DFT-HSE06 gives Al2Rh3Ru3 [No. 47] a ΔH_f of -0.29 eV/atom.
r²SCAN+rVV10 predicts that C18H12N4 [P-1] (at 2 GPa) has an effective mass of electrons of 0.72 mₑ.
DFT-PBEsol predicts that ZnAg2SiSSe3 [No. 8] (-1.2% biaxial strain parallel to (001)) has a strain energy of 1.831 meV/atom and a mean biaxial stress (tension positive) of -1.016 GPa.
HSEsol gives AlB2-type CrB2 [P6/mmm] (+1% biaxial strain in the (0001) plane) (remark: doubtful) a strain energy of 3.695 meV/atom and a mean biaxial stress (tension positive) of 7.288 GPa.
DFT-HSE06 gives GeSn2Zn3O6 [P4mm] (remark: doubtful: it includes the strain energy of another functional's geometry) a ΔH_f of -1.12 eV/atom.
DFT-PBEsol predicts that HgZnCd4Se5Te [No. 8] (+3% [001] uniaxial strain, lateral dimensions fixed) has a calculated electronic band gap of 0.00 eV.
rVV10 predicts that ReMoTiS6 [No. 156] has a volume per atom of 18.7 Å³ per atom.
M06-SX predicts that TiGaCr3Se8 [No. 160] (collinear up-up-down state) has a total magnetic moment per atom of 0.23 μB/atom.
DFT-PBEsol predicts that Mg2Y3Al [P-3m1] has a ΔH_f of -0.22 eV/atom.
DFT-PBEsol predicts that TiHfPb2O6 [No. 139] has a volume per atom of 13.0 Å³ per atom.
DFT-HSE06 predicts that GaCrMoC [No. 164] (remark: doubtful: it includes the strain energy of another functional's geometry) has a ΔH_f of 0.15 eV/atom.
rVV10 gives Hf4MoS8Te2 [P3m1] a ΔH_f of -1.31 eV/atom.
DFT-r2SCAN predicts that Bi2Si3O9 [No. 176] (under an applied pressure of 4 GPa) has a cell parameter a of 6.738 Å, a c of 9.280 Å, a density of 5.882 g/cc, a mean nearest-neighbor separation of 1.687 Å, a shortest O nearest-neighbour distance of 1.604 Å and a longest center-to-vertex distance in the O coordination polyhedron of 1.647 Å.
DFT-PBEsol predicts that Co11Si5 [No. 221] has a volume per atom of 10.4 Å³ per atom.
rVV10 predicts that CuAgSO4 [No. 82] has a volume per atom of 13.7 Å³ per atom.
DFT-r2SCAN gives β-SnS [No. 63] (-2% biaxial strain parallel to (010)) a strain energy of 7.723 meV/atom and a mean biaxial stress (tension positive) of -2.495 GPa.
DFT-PBEsol gives GaRu3Ge2 [No. 191] an elastic constant C44 of 81.75 GPa, a Poisson's ratio (Hill) of 0.375, a polycrystalline longitudinal sound velocity of 5.360 km/s, a polycrystalline transverse sound velocity of 2.398 km/s and a Debye temperature Θ_D from the average sound velocity of 317.1 K.
HISS predicts that UAs2 [No. 129] has a DOS within ~0.2 eV of E_F of 0.210 states/eV per atom, a spin polarisation in the vicinity of the Fermi level of 0.46 % and a maximum site-projected spin moment of 1.935 μ_B. Experimentally, UAs2 (P4/nmm) has an ordered moment of 1.61 μB (for U, neutron diffraction).
DFT-r2SCAN gives Ga6InAs4Sb3 [No. 8] a volume per atom of 26.1 Å³ per atom.
DFT-r2SCAN predicts that Mo7Mn [No. 123] has a DOS within ~0.2 eV of E_F of 0.606 states/eV per atom, a spin polarisation in the vicinity of the Fermi level of 14.96 % and a maximum site-projected spin moment of 3.256 μ_B.
DFT-HSE06 predicts that W2Nb4Si3Ge [No. 38] has a calculated electronic band gap of 0.00 eV.
r²SCAN+D3(BJ) gives C16H20S2 [No. 2] (under an applied pressure of 1 GPa) a cell parameter a of 6.570 Å, a unit-cell edge length b of 7.150 Å, a c of 7.553 Å, a density of 1.426 g/cc, a mean nearest-neighbor separation of 1.154 Å and a shortest H nearest-neighbour distance of 1.080 Å.
optB88-vdW predicts that a two-dimensional structure of K2O (using the Tl2O cell parameters) (remark: doubtful: the pseudopotential, basis or grid may have caused an error) has a calculated electronic band gap of 0.85 eV.
TASK gives Al2Ir3Ta [No. 123] (under an applied pressure of 20 GPa) a DOS within ~0.2 eV of E_F of 0.224 states/eV per atom.